DFT results

## BaZn4GeSi2 in P4/mmm
DFT (PBEsol) results
remark: without LO-TO splitting
highest-frequency Γ mode without LO–TO splitting: 356 1/cm

## B3N2P in R32
rev-vdW-DF2 results
remark: without LO-TO splitting
highest-frequency Γ mode without LO–TO splitting: 1227 1/cm

## PO2 in Im-3
HSE06+D3(BJ) results
remark: without LO-TO splitting
highest-frequency Γ mode without LO–TO splitting: 1502 1/cm

## Zr2Si in I4/mcm
HSE06 hybrid DFT results
remark: without LO-TO splitting
highest-frequency Γ mode without LO–TO splitting: 342 1/cm

## Na6OSe2 in P-3m1, with the lattice vectors of Na6OTe2
DFT (PBEsol) results
remark: without LO-TO splitting
highest-frequency Γ mode without LO–TO splitting: 341 1/cm

## MgTi2O4 in Fd-3m, under uniaxial strain of -1% in the [001] direction
PET-MAD-S 1.6 (machine-learned potential) results
remark: without LO-TO splitting
highest-frequency Γ mode without LO–TO splitting: 618 1/cm

## D022 VNi3 in I4/mmm, shear strain of +1.12% between the [100] and [001] directions
PET-OMat-S (machine-learned potential) results
remark: without LO-TO splitting
highest-frequency Γ mode without LO–TO splitting: 268 1/cm

## Pb3CdS2Se2 in R3m, shear strain of +1.2% between the [11-20] and [1-100] directions
DFT (PBEsol) results
remark: without LO-TO splitting
highest-frequency Γ mode without LO–TO splitting: 229 1/cm

## Nb9Fe2Ru in C2/m
DFT (PBEsol) results
remark: without LO-TO splitting
highest-frequency Γ mode without LO–TO splitting: 272 1/cm

## BaScSiF in P4/nmm, (100) in-plane biaxial strain of -0.75%
MACE-MPA-0 (machine-learned potential) results
remark: without LO-TO splitting
highest-frequency Γ mode without LO–TO splitting: 295 1/cm

## Mg2GeTe4 in I-42m
r2SCAN meta-GGA results
remark: without LO-TO splitting
highest-frequency Γ mode without LO–TO splitting: 248 1/cm

## YAgSn2S4 in P2/m
r2SCAN meta-GGA results
remark: without LO-TO splitting
highest-frequency Γ mode without LO–TO splitting: 281 1/cm